When an O atom (neighbours Ga at 2.00 Å (which has 5 O), In at 2.08 Å (6 O), Ga at 2.14 Å (6 O), In at 2.19 Å (6 O)) in amorphous In-Ga oxide (In:Ga = 2:1) (defect-free, quenched sample 2) is calculated with r²SCAN (remark: not checked against measurements; a learned potential made the glass), the initial-state O 1s binding-energy shift (relative to its element's mean in the defect-free film) is 0.37 eV. When an O atom (bonded to 2 Ga and 1 Zn; 2.90 Å from the defect) at an O vacancy holding one H (charge -1; as H on metal; the missing O was bonded to 1 In, 1 Ga and 1 Zn; nearest metals Ga at 2.1 Å, Zn at 2.3 Å, Zn at 3.1 Å, In at 3.4 Å and Zn at 3.5 Å) in amorphous In-Ga-Zn oxide (In:Ga:Zn = 1:3:6) is calculated with r²SCAN (remark: not checked against measurements; a learned potential made the glass; it may ionize in a larger cell; metals trap two of the electrons, and in HSE06 such forms are almost never as stable as charge +1; without the cell's charged background, about 0.2 eV higher per unit of positive charge; with the core hole its sign may differ), the initial-state O 1s binding-energy shift (relative to its element's mean in the defect-free film) is -0.05 eV and the initial-state O 1s binding-energy shift (relative to the same atom without the defect) is -0.12 eV. We ran r²SCAN on an O atom (bonded to 1 In, 2 Ga and 1 Zn; 3.05 Å from the defect) at an O vacancy holding one H (charge -1; as H on metal; the missing O was bonded to 1 In and 2 Ga; nearest metals Ga at 1.5 Å, Ga at 1.7 Å, In at 2.7 Å, Zn at 3.1 Å and In at 3.5 Å) in amorphous multicomponent oxide with In, Ga and Zn cations in a mole ratio of 1:3:2 (remark: not checked against measurements; a learned potential made the glass; metals trap two of the electrons, and in HSE06 such forms are almost never as stable as charge +1; without the cell's charged background, about 0.2 eV higher per unit of positive charge; with the core hole its sign may differ) and found that its initial-state O 1s binding-energy shift (relative to its element's mean in the defect-free film) is 0.26 eV and its initial-state O 1s binding-energy shift (relative to the same atom without the defect) is -0.41 eV. When an O atom (bonded to 1 In, 1 Ga and 1 Zn; 3.69 Å from the defect) at interstitial H (charge -1; as a hydroxyl; nearest metals Ga at 2.5 Å, Ga at 2.6 Å, Zn at 2.6 Å, In at 2.7 Å and Ga at 2.8 Å) in a-InGaZnO₄ model prepared by cooling at 270 K/ps is calculated with r²SCAN (remark: not checked against measurements; a learned potential made the glass; it may ionize in a larger cell; metals trap two of the electrons, and in HSE06 such forms are almost never as stable as charge +1; includes a lasting rearrangement of the glass; without the cell's charged background, about 0.2 eV higher per unit of positive charge; with the core hole its sign may differ), the initial-state O 1s binding-energy shift (relative to its element's mean in the defect-free film) is -0.20 eV and the initial-state O 1s binding-energy shift (relative to the same atom without the defect) is 0.46 eV. We ran r²SCAN on an O atom (bonded to 2 In and 1 Ga; 3.71 Å from the defect) at an O vacancy (charge 0; the missing O was bonded to 3 In; nearest metals In at 1.7 Å, In at 1.9 Å, In at 2.6 Å, Ga at 3.4 Å and Ga at 3.5 Å) in non-crystalline In-Ga oxide of metal composition In:Ga = 1:1 (remark: not checked against measurements; a learned potential made the glass; with the core hole its sign may differ) and found that its initial-state O 1s binding-energy shift (relative to its element's mean in the defect-free film) is -0.07 eV and its initial-state O 1s binding-energy shift (relative to the same atom without the defect) is -0.08 eV. When an O atom (bonded to 2 In and 2 Zn; 3.89 Å from the defect) at an O vacancy holding two H (charge +2; as one H on metal and a hydroxyl; the missing O was bonded to 1 In and 3 Zn; nearest metals Zn at 2.0 Å, Zn at 2.3 Å, Zn at 2.4 Å, In at 2.4 Å and Zn at 3.2 Å) in amorphous In-Zn oxide (In:Zn = 1:3) is calculated with r²SCAN (remark: not checked against measurements; a learned potential made the glass; without the cell's charged background, about 0.2 eV higher per unit of positive charge; with the core hole its sign may differ), the initial-state O 1s binding-energy shift (relative to its element's mean in the defect-free film) is 0.25 eV and the initial-state O 1s binding-energy shift (relative to the same atom without the defect) is 0.13 eV. When an O atom (of a hydroxyl; neighbours Ga at 1.87 Å (which has 4 O), Zn at 1.93 Å (4 O); H at 1.012 Å; 1.01 Å from the defect) at interstitial H (charge +1; as a hydroxyl; nearest metals Zn at 2.3 Å, Ga at 2.4 Å, Ga at 2.7 Å, Zn at 2.9 Å and Zn at 3.1 Å) in amorphous multicomponent oxide with In, Ga and Zn cations in a mole ratio of 1:1:2 is calculated with r²SCAN (remark: not checked against measurements; a learned potential made the glass; includes a lasting rearrangement of the glass; without the cell's charged background, about 0.2 eV higher per unit of positive charge; with the core hole its sign may differ), the initial-state O 1s binding-energy shift (relative to its element's mean in the defect-free film) is 0.78 eV and the initial-state O 1s binding-energy shift (relative to the same atom without the defect) is 0.98 eV. When an O atom (bonded to 3 In and 1 Zn; 3.23 Å from the defect) at an O vacancy (charge +2; the missing O was bonded to 3 In; nearest metals In at 2.2 Å, In at 2.9 Å, In at 3.0 Å, Zn at 3.1 Å and Ga at 3.6 Å) in amorphous multicomponent oxide with In, Ga and Zn cations in a mole ratio of 2:1:2 is calculated with r²SCAN (remark: not checked against measurements; a learned potential made the glass; without the cell's charged background, about 0.2 eV higher per unit of positive charge; with the core hole its sign may differ), the initial-state O 1s binding-energy shift (relative to its element's mean in the defect-free film) is 0.15 eV and the initial-state O 1s binding-energy shift (relative to the same atom without the defect) is 0.39 eV. When an O atom (bonded to 2 In and 2 Zn; 3.76 Å from the defect) at interstitial H (charge +1; as a hydroxyl; nearest metals In at 2.6 Å, In at 2.6 Å, In at 2.7 Å, In at 3.1 Å and In at 3.3 Å) in amorphous In-Ga-Zn oxide (In:Ga:Zn = 3:1:2) is calculated with r²SCAN (remark: not checked against measurements; a learned potential made the glass; without the cell's charged background, about 0.2 eV higher per unit of positive charge; with the core hole its sign may differ), the initial-state O 1s binding-energy shift (relative to its element's mean in the defect-free film) is 0.20 eV and the initial-state O 1s binding-energy shift (relative to the same atom without the defect) is 0.13 eV. We ran r²SCAN on an O atom (bonded to 1 In and 3 Zn; 3.46 Å from the defect) at an O vacancy (charge +2; the missing O was bonded to 3 In and 2 Zn; nearest metals In at 2.5 Å, In at 2.5 Å, Zn at 2.5 Å, In at 2.6 Å and Zn at 2.7 Å) in amorphous In-Zn oxide (In:Zn = 1:5) (remark: not checked against measurements; a learned potential made the glass; without the cell's charged background, about 0.2 eV higher per unit of positive charge; with the core hole its sign may differ) and found that its initial-state O 1s binding-energy shift (relative to its element's mean in the defect-free film) is 0.59 eV and its initial-state O 1s binding-energy shift (relative to the same atom without the defect) is 0.45 eV. When an O atom (bonded to 2 Ga and 1 Zn; 3.22 Å from the defect) at an O vacancy holding two H (charge +2; as one H on metal and a hydroxyl; the missing O was bonded to 3 Ga; nearest metals Ga at 1.6 Å, Ga at 2.0 Å, Ga at 2.3 Å, Zn at 3.1 Å and Ga at 3.2 Å) in non-crystalline Ga-Zn oxide of metal composition Ga:Zn = 2:1 is calculated with r²SCAN (remark: not checked against measurements; a learned potential made the glass; without the cell's charged background, about 0.2 eV higher per unit of positive charge; with the core hole its sign may differ), the initial-state O 1s binding-energy shift (relative to its element's mean in the defect-free film) is 0.54 eV and the initial-state O 1s binding-energy shift (relative to the same atom without the defect) is 0.38 eV. We ran r²SCAN on an O atom (bonded to 2 In and 1 Ga; 2.84 Å from the defect) at interstitial H (charge -1; as H on metal; nearest metals In at 1.9 Å, In at 2.1 Å, In at 3.0 Å, Zn at 3.3 Å and Ga at 3.6 Å) in amorphous multicomponent oxide with In, Ga and Zn cations in a mole ratio of 4:2:3 (remark: not checked against measurements; a learned potential made the glass; usually not the lowest form at this charge; without the cell's charged background, about 0.2 eV higher per unit of positive charge; with the core hole its sign may differ) and found that its initial-state O 1s binding-energy shift (relative to its element's mean in the defect-free film) is -0.54 eV and its initial-state O 1s binding-energy shift (relative to the same atom without the defect) is -0.18 eV.